Ce2YTiN5 (#36)
functional: r2SCAN
computed smallest direct gap: 1.40 eV

Sc(OH)3 (R-3)
functional: HSE06
computed smallest direct gap: 7.22 eV
computed band-gap energy (incl. SOC): 7.16 eV

K6SbO5Br (#216)
functional: HSE06
computed smallest direct gap: 2.55 eV
computed band-gap energy (incl. SOC): 2.52 eV
computed minimum vertical band gap in the presence of SOC: 2.54 eV

Ra3Fe3TaSi2O14 (#150)
functional: HSE06
computed smallest direct gap: 4.26 eV
computed band-gap energy (incl. SOC): 4.08 eV

iron(II) dihydrogen diphosphate (#15)
functional: HSE06
computed smallest direct gap: 4.33 eV

Ba3MgGe2O8 (#147)
functional: HSE06
computed smallest direct gap: 5.79 eV
computed band-gap energy (incl. SOC): 5.74 eV

SrPa2Se6 (#162)
functional: HSE06
computed smallest direct gap: 2.40 eV
computed band-gap energy (incl. SOC): 2.15 eV
computed minimum vertical band gap in the presence of SOC: 2.15 eV

Ba2EuNpO6 (#14)
functional: HSE06
computed smallest direct gap: 1.37 eV

Ba4SeCl6 (#44)
functional: HSE06
computed smallest direct gap: 3.65 eV
computed band-gap energy (incl. SOC): 3.62 eV

Na3Sr2EuBiAs2 (#38)
functional: HSE06
computed smallest direct gap: 0.93 eV

Fr2TlZrOF5 (#107)
functional: HSE06
computed smallest direct gap: 5.63 eV
computed band-gap energy (incl. SOC): 5.05 eV
computed minimum vertical band gap in the presence of SOC: 5.26 eV

Cd2OS (#62)
functional: HSE06
computed smallest direct gap: 1.17 eV
computed band-gap energy (incl. SOC): 1.14 eV

La2MnVS6 (#14)
functional: HSE06
computed smallest direct gap: 0.67 eV

HgCd3Cl8 (#166)
functional: r²SCAN+rVV10
computed smallest direct gap: 2.90 eV
computed band-gap energy (incl. SOC): 2.86 eV

K3Ac2PuO6 (#12)
functional: r2SCAN
computed smallest direct gap: 1.00 eV
computed band-gap energy (incl. SOC): 0.77 eV

FrAuPuSe3 (#63)
functional: HSE06
computed smallest direct gap: 0.90 eV

TlNbWO6 (#74)
functional: HSE06
computed smallest direct gap: 4.30 eV
computed band-gap energy (incl. SOC): 4.04 eV
computed minimum vertical band gap in the presence of SOC: 4.25 eV

CeCr3(BO3)4 (#155)
functional: HSE06
computed smallest direct gap: 3.54 eV

Cu10Te4S13 (Cm)
functional: r2SCAN
computed smallest direct gap: 0.86 eV
computed band-gap energy (incl. SOC): 0.55 eV

C3H8N2O6Zn (P212121)
functional: HSE06
computed smallest direct gap: 6.36 eV
computed band-gap energy (incl. SOC): 6.31 eV

NaBiMgBr6 (#163)
functional: HSE06
computed smallest direct gap: 4.45 eV
computed band-gap energy (incl. SOC): 3.29 eV
computed minimum vertical band gap in the presence of SOC: 3.33 eV

C12H4F6 (#15)
functional: HSE06
computed smallest direct gap: 4.86 eV
computed band-gap energy (incl. SOC): 4.83 eV

CaLa2NbO6 (#148)
functional: r2SCAN
computed smallest direct gap: 1.02 eV

MnTc2O8 (C2/m)
functional: HSE06
computed smallest direct gap: 2.58 eV

CuHgPaTe3 (#11)
functional: HSE06
computed smallest direct gap: 0.93 eV
computed band-gap energy (incl. SOC): 0.69 eV
computed minimum vertical band gap in the presence of SOC: 0.74 eV

C12H16Br2CuN4O4 (#14)
functional: HSE06
computed smallest direct gap: 3.98 eV

Cs5NaCl6 (#12)
functional: HSE06
computed smallest direct gap: 6.09 eV
computed band-gap energy (incl. SOC): 6.02 eV

FrCe(SO4)2 (#147)
functional: HSE06
computed smallest direct gap: 4.92 eV

Ac(OH)2I (P21/m)
functional: r²SCAN+rVV10
computed smallest direct gap: 4.19 eV
computed band-gap energy (incl. SOC): 3.88 eV

BaLaBS4 (#11)
functional: HSE06
computed smallest direct gap: 3.25 eV
computed band-gap energy (incl. SOC): 3.09 eV

CsNaV2O6 (#15)
functional: HSE06
computed smallest direct gap: 4.54 eV
computed band-gap energy (incl. SOC): 4.52 eV

CdUBr6 (#12)
functional: HSE06
computed smallest direct gap: 3.01 eV